Simulation summary

| Crystal | System | Method | Remark | Result |
|---|---|---|---|---|
| O2* → 2 O* on Cp-precovered Rh(211) (1.7 Cp/nm²) | 1.78 nm² of surface per periodic cell | harmonic transition-state theory on RPBE//rev-vdW-DF2 | the search may have missed a lower arrangement of the layer; any barrier to entering the layer is left out | log10 of the probability of reaction per impinging gas molecule at 300 °C, provided the layer does not block it 0.0 |
| SiH2I–I bond-breaking step SiH2I2* → SiH2I* + I* on Si-terminated t-WSi2(112) with 9.6 CO nm⁻² preadsorbed | 1.24 nm² of surface per periodic cell | harmonic transition-state theory on rev-vdW-DF2 | this method missed its lab check on clean surfaces' barriers; the layer has a lower arrangement that the search missed; the barrier may be too high, as the path starts above the reactants' lowest state; the surface itself rearranges; counts from the reactant's rearranged layer; the top may be too high, as its layer is in a higher form than the reactant's; the search may have missed a lower arrangement of the layer; may include a further rebuilding of the surface; the layer is metastable; only an estimate, as no saddle converged | log10 of the probability of reaction per impinging gas molecule at 300 °C, provided the layer does not block it -14.6 |
| (CH3)2NNH2* dissociation into N(CH3)2* and NH2* on Ru(0001) with 2.9 preadsorbed PF3 per nm² | 1.02 nm² of surface per periodic cell | harmonic transition-state theory on r²SCAN+rVV10//rev-vdW-DF2 | the same calculation in rev-vdW-DF2 missed its lab check on clean surfaces' barriers; any barrier to entering the layer is left out; may be too fast, as any rise to the separated fragments isn't counted | log10 of the probability of reaction per impinging gas molecule at 300 °C, provided the layer does not block it 0.0 |
| elementary step Ir(acac)3* → Ir(CH3C(O)CC(CH3)O)(acac)2* + H* on Ir(111) with 15.5 Zn nm⁻² preadsorbed | 1.61 nm² cell, acac: acetylacetonate | harmonic transition-state theory on RPBE//rev-vdW-DF2 | the barrier may be too high, as the path starts above the reactants' lowest state; may be too fast, as any rise to the separated fragments isn't counted | log10 of the reactive sticking coefficient at 300 °C -49.0 |
| reaction Si2Cl6* → 2 SiCl3* on Ni/Si-terminated NiSi(111) precovered with 0.6 iPr-dad per nm² | 1.54 nm² cell, iPr-dad: 1,4-diisopropyl-1,4-diazabutadiene | harmonic transition-state theory on RPBE//rev-vdW-DF2 | only an estimate, as no saddle converged; may be too fast, as any rise to the separated fragments isn't counted | log10 of the probability of reaction per impinging gas molecule at 300 °C, provided the layer does not block it -17.7 |
| HCOOH* dissociating into HCOO* and H* on Mo (110) precovered with 1.1 methylbenzene per square nanometre | 1.75 nm² of surface per periodic cell | harmonic transition-state theory on RPBE//rev-vdW-DF2 | any barrier to entering the layer is left out | log10 of the probability of reaction per impinging gas molecule at 300 °C, provided the layer does not block it -3.4 |
| surface reaction SiH2I2* → SiH2I* + I* over IrSi(011), Si-terminated, axes b < a < c, with a preadsorbed Cl density of 8.9 per nm² | 1.57 nm² of surface per periodic cell | harmonic transition-state theory on r²SCAN+rVV10//rev-vdW-DF2 | the same calculation in rev-vdW-DF2 missed its lab check on clean surfaces' barriers; any barrier to entering the layer is left out; DFT didn't follow the whole path | log10 of the probability of reaction per impinging gas molecule at 300 °C, provided the layer does not block it -6.5 |
| splitting of surface-bound SiH3N(CH3)2 into surface-bound SiH2N(CH3)2 and H on the Co/Si-terminated (100) face of CoSi already carrying 8.5 adsorbed chlorine atoms per square nanometer | 1.17 nm² of surface per periodic cell | harmonic transition-state theory on RPBE//rev-vdW-DF2 | the surface itself rearranges; the layer rearranges into a higher form than its reference, and a lower one may exist; any barrier to entering the layer is left out; may be too fast, as any rise to the separated fragments isn't counted | log10 of the probability of reaction per impinging gas molecule at 300 °C, provided the layer does not block it -21.1 |